Q: What does DFT (r2SCAN) give for a hydroxyl's O at interstitial H (charge +1) in amorphous In-Ga-Zn-O (In:Ga:Zn = 1:1:4) (remark: such values missed their lab check; a learned potential made the glass; some sites include a lasting rearrangement of the glass)?
A: The size of the quadrupole coupling C_Q of ¹⁷O (mean over the 3 sites where it's bonded to 3 Zn) is 4.92 MHz.

Task: estimate the r2SCAN molecular dynamics result for one impact of a neutral 25 eV He atom on bare W(100) surface (incidence ⊥ surface, top-layer W 0.77 Å off the incident axis, another W 1.23 Å off it at depth 1.5 Å, slab T = 0 K, depth from the top host atom (+ below, − above)) (remark: one trajectory, not a mean).
Answer: kinetic energy (KE) of the substrate atoms at a simulation time of 0.4 fs 0.00 eV, kinetic energy (KE) of the substrate atoms at a simulation time of 2.2 fs 0.00 eV, kinetic energy (KE) of the substrate atoms at a simulation time of 4.1 fs 0.00 eV, kinetic energy (KE) of the substrate atoms at a simulation time of 6 fs 0.00 eV, kinetic energy (KE) of the substrate atoms at a simulation time of 8.1 fs 0.05 eV and kinetic energy (KE) of the substrate atoms at a simulation time of 10.4 fs 0.62 eV

Task: estimate the rev-vdW-DF2 result for adsorbed CH$_{3}$C(CH)N on Co/Si-terminated CoSi(100).
Answer: total net Bader charge summed over the adsorbate atoms -1.89 e, ΔΦ$_{ads}$ at an area of 1.17 nm² per adsorbate -0.53 eV and top harmonic vibrational frequency of the adsorbed species 3041 cm-1

Q: What does PBEsol on r2SCAN+rVV10 geometries give for a vacuum-separated Hf$_{0.5}$Zr$_{0.5}$O$_{2}$ (111) slab containing 5 cation planes and constructed from the non-centrosymmetric orthorhombic structure (space group Pca2_1) (-1.5% in-plane biaxial strain, no adsorbates, polar axis along [001], Hf and Zr on alternating planes) (remark: not checked against measurements)?
A: The energy of the equally strained parent crystal relative to the unstrained bulk monoclinic (P21/c) phase is 70.5 meV per cation and the E$_{vac}$(P+ face) − E$_{vac}$(P− face) is -1.96 eV.

Task: estimate the r2SCAN on HSE06 geometries result for P on Si's site next to interstitial H in alpha-quartz SiO2 (P3221) (charge -1, spin 1/2, about C1 symmetry) (remark: this charge is never the stable one).
Answer: total spin population on the H atoms 0.13 electrons, total spin population on the O atoms 0.34 electrons, total spin population on the P atoms 0.51 electrons and total spin population on the Si atoms 0.02 electrons

Q: What does RPBE give for a Si dangling bond backed by two Si and one O near the SiO$_{2}$/Si$_{0.75}$Ge$_{0.25}$(001) interface, with the Si$_{0.75}$Ge$_{0.25}$ strained to Si (0.7 Å into the Si0.75Ge0.25 from interface 2, total charge 0, reaction: Si• + H2O → Si-OH + H) (remark: one path at one site in one model; the released atom ends up bonded, not free; not checked against measurements)?
A: The E$_{a}$ (forward) is 0.06 eV, the energy of the transition state relative to the final state is 1.05 eV and the E$_{FS}$ − E$_{IS}$ is -0.99 eV.

Q: What does ωB97M-V//ωB97X-D3(BJ) give for gaseous SOBr2 (name: thionyl bromide)?
A: The energy of the relaxed cation relative to the cation at the neutral geometry is -0.32 eV and the anion energy change on optimisation from the neutral molecule's geometry is -1.51 eV.

Task: estimate the DD-r2SCAN result for a Tc-on-Hf substitution in baddeleyite-type hafnium(IV) oxide (lowest-energy configuration for each charge state) (remark: not checked against measurements).
Answer: trap level E$_{t}$ − E$_{v}$ (0/−) 4.44 eV, pressure coefficient of the energy separation from the VBM up to the (0/-1) level 21 meV/GPa and pressure derivative of the (0/-1) level depth below the conduction-band minimum -13 meV/GPa